phosphorus substituting for copper at the coincidence interface between Al-terminated θ-CuAl2(001) and N-terminated WC-type TaN(0001) (one solute atom per 1.08 nm², with TaN strained 0.1% and -3.7% to fit a 3:15 surface-cell match at 15° rotation) was studied in r²SCAN (remark: not checked against measurements; an idealized interface, with no sites tried inside the TaN; the conductor would break within itself first; the fracture surfaces are metastable), where its ΔEFS of a substitutional solute, bulk CuAl2 site to CuAl2 fracture surface (negative if bound) equals -2.21 eV.